KNaH2 (space group P4/mmm) | r²SCAN (remark: doubtful: the cell and its end members may not have kept one structure) | mixing energy relative to NaH and KH in the Fm-3m structure: 57.56 meV atom⁻¹
K3NaH4 (space group Pm-3m) | PET-OMAD-S (machine-learned potential) (remark: doubtful: the cell and its end members may not have kept one structure) | mixing energy relative to NaH and KH in the Fm-3m structure: 30.15 meV atom⁻¹